Compound & System & Theory & Remark & Result \\
\hline
free pair of neutral carbon and sulfur atoms & lowest electronic state found, relative to the separated-atom limit & scalar-relativistic ωB97M-V & not checked against measurements & interatomic potential at 0.35 Å 703.1 eV; interatomic potential at 0.4 Å 499.1 eV; interatomic potential at 0.45 Å 364.1 eV; interatomic potential at 0.5 Å 272.8 eV; interatomic potential at 0.6 Å 164.6 eV; interatomic potential at 0.7 Å 105.8 eV \\
wurtzite AlN with B on 4.17% of the cation sites & (0001) film at -1% biaxial strain, one quasi-random Al46B2N48 cell, single domain & r²SCAN & not checked against measurements & elastic constant C$_{11}$ 435 GPa; elastic constant C$_{12}$ 155 GPa; elastic constant C$_{13}$ 109 GPa; elastic constant C$_{33}$ 420 GPa; elastic constant C$_{44}$ 122 GPa \\
ligand substitution [Al(H$_2$O)$_6$]³⁺ + CO$_3$²⁻ → [Al(HCO$_3$)(OH)(H$_2$O)$_4$]⁺ + H$_2$O in water & ligand, in any protonation state: carbonate & r2SCAN-D4/SMD//B3LYP-D4 with 12 explicit outer waters & the same calculation in ωB97M-V/SMD missed its lab check; the method's mean absolute error on like measurements is 1.9 log units & lg K for complex formation at 25 °C 9.1 \\
saddle point for gas-phase formation of Rh(SiH$_3$)(CO)$_4$ from RhH(CO)$_4$ and SiH$_2$ by insertion & elementary reaction 2 of 2 in the spin-singlet route & ωB97X-D3(BJ) & - & Rh–H separation for the bond that undergoes scission in the reaction 1.89 Å; Mayer bond order for the rhodium–hydrogen bond that undergoes cleavage in the reaction 0.36; distance between the Rh and Si atoms that become bonded in the reaction 2.85 Å; Mayer bond index of the Rh-Si bond that the reaction creates 0.45; distance between the Si and H atoms that become bonded in the reaction 1.62 Å; Mayer bond index of the Si-H bond that the reaction creates 0.56 \\
reaction Si(CH3)3(N(C(CH3)(NCH3))(CH3))* → Si(CH3)2(N(C(CH3)(NCH3))(CH3))* + CH3* on Cu(111) & - & harmonic transition-state theory on r2SCAN+rVV10//rev-vdW-DF2 & the same calculation in rev-vdW-DF2 missed its lab check on barriers & log10(k$_f$/s⁻¹) at 200 °C -3.6; log10(k$_f$/s⁻¹) at 300 °C -1.0; log10(k$_f$/s⁻¹) at 400 °C 0.9; log10(k$_{rev}$/s⁻¹) at 300 °C, per site at unit coverages -1.3; log₁₀ of the surface reaction probability per collision from the gas phase at 300 °C -9.5 \\
FeOBr$_2$⁻(g) → FeOBr(g) + Br⁻(g) & - & ωB97M-V//ωB97X-D3(BJ) & not checked against measurements; the double hybrid and the other functionals disagree & energy change on dissociation at 0 K 2.63 eV \\
Ru(0001), with a quarter layer of O in hcp hollows (2×2) & Cl atom (in Cl4Si2; bonded to Si, and to Ru of the surface; Cl-Si 2.13 Å, Cl-surface Ru 2.55 Å) of reacted Si2Cl6 (split into Cl4Si2 (on O and Ru) and 2 × Cl (on Ru)), coverage 0.99 per nm² & PBEsol ΔSCF on r2SCAN+rVV10 geometries & not checked against measurements; other products may be lower & Cl 2p3/2 XPS chemical shift referenced to Cl bonded to Si in the free Si$_2$Cl$_6$ molecule after addition of the adsorbate-free surface's work function -1.62 eV \\
bare TiN(100) & reaction MoCl5 → MoCl4* + Cl* at a full inhibitor layer of acetic acid (bound by AcOH → C2H3O2* + ½ H2; 5.6 per nm²), 1.78 nm² cell, gas at 10 Pa & transition-state theory on rev-vdW-DF2//r2SCAN+rVV10 & not checked against measurements; each molecule is taken to wait as the bound ion; from a constrained structure, not a true saddle; the adsorbed precursor is ionized, so this holds only at about one per cell; with estimated vibrations & log10(k/s⁻¹) from the adsorbed state at 400 °C -7.9 \\